Computed values

Q: What does hybrid DFT (HSE06) give for B₄P₂AsSb (R3m) (remark: doubtful: it includes the strain energy of another functional's geometry)?
A: The formation energy is -0.1 eV per atom.

Q: What does PET-OMat-S (machine-learned potential) give for Ti₆WIr₅ (Cmmm)?
A: The formation energy is -0.8 eV per atom.

Q: What does DFT (r2SCAN) give for La₅Ir₂ (C2/c)?
A: The lattice constant a is 17.05 Å, the lattice constant b is 6.843 Å, the lattice constant c is 7.378 Å, the density is 8.367 g/cm³, the mean distance to the nearest neighbour is 2.854 Å and the β of the conventional cell is 95.52 °.

Q: What does DFT (PBEsol) give for RhSn₄ (P4/nbm)?
A: The volume is 23 Å³ per atom.

Q: What does PET-OMAD-S (machine-learned potential) give for an indium-on-magnesium substitution (In_Mg) in MgHf₂Zr (P4mm) (substitution level 1/9)?
A: The substitution energy is -1.0 eV.

Q: What does r²SCAN+rVV10 give for Ta₂RuSi₂ (C2/m)?
A: The volume is 15 Å³ per atom.

Q: What does hybrid DFT (HSE06) give for the (001) surface of BaTiS4 (C2/c) (11.1 Å film)?
A: The surface energy is 0.2 J/m².

Task: estimate the DFT-LDA result for the (010) facet of In₂GaSb₃ (Imm2) (20.3 Å thin film) (remark: doubtful: it includes the strain energy of another functional's geometry).
Answer: surface energy 0.6 J/m²